Simulation summary

MoRh4Pt4 (I4/mmm), (110) surface, 11.5 Å film / r2SCAN / E$_{vac}$ − E$_F$ 5.13 eV
Fe$_2$Pt$_3$Ni(110) surface (P4/mmm), 3.8 Å film / HSEsol / N(E) within ~0.2 eV of E$_F$ 0.322 states/eV per atom / spin polarization near the Fermi level -34.56 % / largest on-site spin moment 3.647 μ_B
YRu2CP (Cmcm), (100) surface, 3.7 Å film / PBEsol / N(E) within ~0.2 eV of E$_F$ 0.524 states/eV per atom
nickel disilicide (I4/mmm), Mn-on-Ni substitution (Mn$_{Ni}$), under -0.75% of biaxial strain in the (001) plane, 1 in 8 / WC (remark: doubtful: it includes the strain energy of another functional's geometry) / substitution energy -0.18 eV
LaY$_2$In(100) surface (I$\bar{4}$m2), 7.1 Å film / r²SCAN+SOC (remark: doubtful: it includes the strain energy of another functional's geometry) / surface energy per unit area 0.92 J m⁻²
Fe3Al (Fm-3m) / PBEsol+DMFT / maximum PM-phase persistent d-shell moment 2.298 μ_B / largest instantaneous d-electron local moment 2.598 μ_B
W$_2$RuNi (I4/mmm) / MACE-MPA-0 (machine-learned potential) / shear modulus (VRH average) 121.9 GPa / VRH Young's modulus 324.3 GPa / elastic modulus C$_{11}$ 428.8 GPa / elastic modulus C$_{12}$ 288.2 GPa / elastic modulus C$_{13}$ 236.4 GPa / elastic modulus C$_{33}$ 474.9 GPa
PtOF$_2$ (Pca2$_1$), atomically thin sheet, 1 layer / SevenNet-l3i5+D3(BJ) (machine-learned potential) / formation energy from the elements -0.92 eV/atom
stannite copper cobalt germanium sulfide / PBEsol (remark: not the ground state; doubtful: the moment doesn't fit the electron count, so bands are partly filled on this k-mesh) / N(E) within ~0.4 eV of E$_F$ 0.480 states/eV per atom / spin polarization near the Fermi level -42.34 % / largest on-site spin moment 1.826 μ_B
PdPbF$_6$ (R$\bar{3}$), Br-on-F substitution (Br$_{F}$), 1 in 24 / PBEsol / unit-cell parameter a 5.581 Å / unit-cell edge length c 14.90 Å / average distance from the dopant atom to the nearest neighboring atom 2.371 Å / relative variation of the volume per atom 3.389 %
La3B4 (Immm), neutral B vacancy (site 1 of 2), 35-atom cell / HISS / N(E) within ~0.4 eV of E$_F$ 0.512 states/eV per atom
tristrontium silicate (I4/mcm), La-on-Sr substitution (La$_{Sr}$) (10-fold site), 1 in 12 / LDA (remark: doubtful) / net magnetic moment of the simulation cell (spin only) 0.002 μ_B / largest on-site spin moment 0.000 μ_B
U$_2$N$_2$Te (I4/mmm) / BLYP (remark: doubtful: it includes the strain energy of another functional's geometry) / formation energy from the elements -1.38 eV/atom
TiGe (Cmcm) / PBEsol+DMFT / maximum PM-phase persistent d-shell moment 0.079 μ_B / largest instantaneous d-electron local moment 1.644 μ_B / quasiparticle mass enhancement factor m*/m$_b$ 1.171
CrSeI (Pmmn), atomically thin sheet, 2 layers / HSEsol / ionization potential (IP) 6.08 eV
BSeS (P$\bar{1}$) / r2SCAN (remark: doubtful) / effective mass of electrons 2.50 mₑ